Computed values

Task: estimate the r2SCAN+rVV10 result for single Re atom on unsupported 1H-phase WSe2 monolayer with one substitutional O at an upper-face Se site (remark: this method missed its lab check; a lower state that displaces an atom of the sheet isn't counted).
Answer: depth of the deepest binding site below the free-atom energy (positive if bound) 2.64 eV, ΔE at the most stable site vs. bulk Re 5.32 eV and energy at the most stable site relative to an adatom on the pristine sheet -1.81 eV

Q: What does HSE06 ΔSCF give for an N atom (bonded to 3 Si at 1.72 to 1.91 Å; 1.9 Å from the defect's centre; 5.0 Å into the amorphous Si3N4 from the other interface) at a Si dangling bond (backed by three N) (charge -1; 6.9 Å into the amorphous Si3N4 from the interface) in a stack of Si3N4 with an overlayer of SiO2 (remark: atoms' shifts narrowly missed their lab check; one small model of the interface)?
A: The N 1s CLS vs. mean BE inside defect-free a-Si3N4 is -1.21 eV.

Q: What does RPBE//rev-vdW-DF2 give for the reaction AlCl3* → AlCl2* + Cl* on Al-terminated Al3Ti(110) precovered with 15.0 F per nm² (1.4 nm² cell) (remark: the surface itself rearranges; the layer rearranges into a lower form than its reference; an adsorbed state may be short-lived; the saddle has no imaginary mode on a rigid slab; counts from the reactant's rearranged layer; may include a further rebuilding of the surface)?
A: The activation barrier relative to the adsorbed reactant is 0.52 eV.

Task: estimate the HSE06 result for the Ca–vacancy complex (Ca_Al–V_N) in aluminum nitride (AlN) (lowest formation energy configuration for each q) (remark: not checked against measurements).
Answer: (+2/+1) charge transition level above the VBM at -1.5% hydrostatic volume change 1.435 eV, (+2/+1) charge transition level above the VBM at +1.5% hydrostatic volume change 1.508 eV, CTL (+2/+1) referenced to the valence band edge, -2% in-plane biaxial strain on (001) 1.587 eV, CTL (+2/+1) referenced to the valence band edge, +2% in-plane biaxial strain on (001) 1.375 eV, CTL (+2/+1) from the valence band edge at -1% strain, [100] uniaxial loading, most favourable orientation 1.474 eV and CTL (+2/+1) from the valence band edge at +1% strain, [100] uniaxial loading, most favourable orientation 1.446 eV